We ran DFT (LDA) on the (010) surface of Sc2AgGa2 in C2/m (6.3 Å film) and found that its work function is 4.3 eV.

When the (110) surface of Fe3CoNi in P4mm (3.5 Å film) is calculated with HISS (remark: doubtful), the work function is 4.0 eV.

When the Fe$_{5}$Ni$_{7}$(1 0 0) surface in C2/m (10.5 Å thick film) is calculated with DFT-PBEsol, the work function is 4.7 eV.

We ran DFT-r2SCAN on the Ag$_{5}$Cu$_{3}$(1 0 0) surface in C2/m (4.5 Å thick film) and found that its work function is 4.2 eV.

When the (10-10) surface of RhAl6Ge2 in P-62m (17.5 Å film) is calculated with DFT-PBEsol, the work function is 4.0 eV.

We ran MVS on the AuBiSn$_{2}$(11$\bar{2}$0) surface in R3m (4.3 Å thick film) and found that its work function is 4.7 eV.

When the Bi$_{2}$CoTi$_{4}$(1 0 1) surface in I4/mcm (8.7 Å thick film) is calculated with DFT-PBEsol, the work function is 3.8 eV.

We ran DFT-PBEsol on the Ir$_{3}$Se$_{2}$Te$_{4}$(1 1 0) surface in C2/m (15.4 Å thick film) and found that its work function is 5.0 eV.